Computed values

compound, symmetry, case, theory, result
Li2Sb, F-43m, -, r2SCAN, least plasma energy over polarisations 5.44 eV; share of sunlight that a flat surface absorbs 31 %; plasmonic quality −ε1/ε2 at 555 nm 1.64; reflectance at 555 nm 59 %; transmittance of daylight through a film 10 nm thick 87 %; contrast of the reflectance between polarisations at 555 nm 0 points
Cs2Au, Fm-3m, -, r2SCAN, least plasma energy over polarisations 2.05 eV; share of sunlight that a flat surface absorbs 64 %; plasmonic quality −ε1/ε2 at 633 nm 1.53; reflectance at 633 nm 57 %; transmittance of daylight through a film 10 nm thick 94 %
Ca2MgIn3, P3m1, "wavelength: 300, thickness: 10", PBEsol, least plasma energy over polarisations 3.25 eV; reflectance at 300 nm 61 %; plasmonic quality −ε1/ε2 at 300 nm 1.02; lightness L* 82; redness a* 1; yellowness b* 1
Chevrel-phase Mo6NaSe8, -, "wavelength: 555, thickness: 200", PBEsol, least plasma energy over polarisations 1.19 eV; ratio of the second-greatest to the greatest of the three principal plasma energies 1; reflectance at 555 nm 39 %; plasmonic quality −ε1/ε2 at 555 nm 0.00; lightness L* 69; redness a* 7
LiBiSb2, P4/mmm, -, r2SCAN+rVV10, least plasma energy over polarisations 6.57 eV; share of sunlight that a flat surface absorbs 10 %; plasmonic quality −ε1/ε2 at 300 nm 2.69
IrLi4H4, I4/m, -, r2SCAN+rVV10, least plasma energy over polarisations 3.04 eV; share of sunlight that a flat surface absorbs 59 %; plasmonic quality −ε1/ε2 at 633 nm 0.33; reflectance at 633 nm 30 %; transmittance of daylight through a film 10 nm thick 92 %; contrast of the reflectance between polarisations at 633 nm 74 points
NaK3B3N3, P3, -, r2SCAN, least plasma energy over polarisations 1.38 eV; share of sunlight that a flat surface absorbs 15 %; plasmonic quality −ε1/ε2 at 532 nm 6.30; reflectance at 532 nm 86 %; transmittance of daylight through a film 10 nm thick 95 %; contrast of the reflectance between polarisations at 532 nm 3 points
ε-TaN, P-62m, -, r2SCAN, least plasma energy over polarisations 3.21 eV; share of sunlight that a flat surface absorbs 54 %; share of daylight that a film 20 nm thick passes 16 %
AuNa2, Cmcm, -, r2SCAN, least plasma energy over polarisations 3.37 eV; share of sunlight that a flat surface absorbs 42 %; transmittance of daylight through a film 200 nm thick 0.0 %; ratio of the second-greatest to the greatest of the three principal plasma energies 1
HfNaS2, R-3m, -, r2SCAN+rVV10, least plasma energy over polarisations 1.46 eV; share of sunlight that a flat surface absorbs 56 %; plasmonic quality −ε1/ε2 at 633 nm 0.00; reflectance at 633 nm 27 %
Cu4Li2Na2S5, R-3m, "wavelength: 800, thickness: 10", r2SCAN, least plasma energy over polarisations 0.39 eV; ratio of the second-greatest to the greatest of the three principal plasma energies 1; width of the clear window above the lowest plasmon 1.40 eV; reflectance at 800 nm 56 %; plasmonic quality −ε1/ε2 at 800 nm 0.63; lightness L* 37
In3Pd5MgSi, R3m, "wavelength: 800, thickness: 10", PBEsol, least plasma energy over polarisations 5.50 eV; ratio of the second-greatest to the greatest of the three principal plasma energies 1; reflectance at 800 nm 76 %; plasmonic quality −ε1/ε2 at 800 nm 1.47; lightness L* 74; redness a* 4
TlY2Te6, I4/mmm, "wavelength: 633, thickness: 10", r2SCAN, least plasma energy over polarisations 0.23 eV; reflectance at 633 nm 55 %; plasmonic quality −ε1/ε2 at 633 nm 0.00; lightness L* 65; redness a* 23; yellowness b* -2
TlSc2C, P63/mmc, "wavelength: 633, thickness: 10", r2SCAN, least plasma energy over polarisations 0.58 eV; reflectance at 633 nm 53 %; plasmonic quality −ε1/ε2 at 633 nm 0.00; lightness L* 75; redness a* 2; yellowness b* 8
SrYS2, Fd-3m, -, r2SCAN, least plasma energy over polarisations 4.17 eV; share of sunlight that a flat surface absorbs 46 %; plasmonic quality −ε1/ε2 at 633 nm 1.15; reflectance at 633 nm 49 %; transmittance of daylight through a film 10 nm thick 91 %; contrast of the reflectance between polarisations at 633 nm 0 points
Ti3AgS6, R-3, -, r2SCAN+rVV10, least plasma energy over polarisations 1.30 eV; share of sunlight that a flat surface absorbs 65 %; plasmonic quality −ε1/ε2 at 633 nm 0.00; reflectance at 633 nm 33 %
Pd3Si, R-3c, "wavelength: 633, thickness: 10", PBEsol, least plasma energy over polarisations 2.05 eV; reflectance at 633 nm 62 %; plasmonic quality −ε1/ε2 at 633 nm 0.23; lightness L* 81; redness a* 1; yellowness b* 3
LiAuZn2, Fm-3m, -, r2SCAN, least plasma energy over polarisations 8.96 eV; share of sunlight that a flat surface absorbs 17 %; plasmonic quality −ε1/ε2 at 633 nm 3.93; reflectance at 633 nm 89 %; transmittance of daylight through a film 10 nm thick 49 %
In2MgTe3, Immm, -, r2SCAN+rVV10, least plasma energy over polarisations 3.50 eV; share of sunlight that a flat surface absorbs 53 %; plasmonic quality −ε1/ε2 at 1064 nm 1.57; reflectance at 1064 nm 55 %; transmittance of daylight through a film 10 nm thick 34 %; contrast of the reflectance between polarisations at 1064 nm 73 points
Al2Pd2Ba, I4/mmm, "wavelength: 633, thickness: 10", PBEsol, least plasma energy over polarisations 4.88 eV; ratio of the second-greatest to the greatest of the three principal plasma energies 1; reflectance at 633 nm 74 %; plasmonic quality −ε1/ε2 at 633 nm 1.37; lightness L* 84; redness a* -3
HfBBr, R3m, -, r2SCAN+rVV10, least plasma energy over polarisations 0.91 eV; share of sunlight that a flat surface absorbs 58 %; plasmonic quality −ε1/ε2 at 633 nm 0.00; reflectance at 633 nm 43 %; contrast of the reflectance between polarisations at 633 nm 17 points
Al2GaNi2, P-3m1, "wavelength: 633, thickness: 10", PBE, least plasma energy over polarisations 4.24 eV; reflectance at 633 nm 49 %; plasmonic quality −ε1/ε2 at 633 nm 0.00; lightness L* 74; redness a* 1; yellowness b* 1
GaPdMg2, Fm-3m, "wavelength: 633, thickness: 10", PBEsol, least plasma energy over polarisations 7.56 eV; reflectance at 633 nm 84 %; plasmonic quality −ε1/ε2 at 633 nm 1.84; lightness L* 93; redness a* -2; yellowness b* 6
BaNb3O7, I-4m2, -, r2SCAN, least plasma energy over polarisations 0.32 eV; share of sunlight that a flat surface absorbs 45 %; transmittance of daylight through a film 200 nm thick 3 %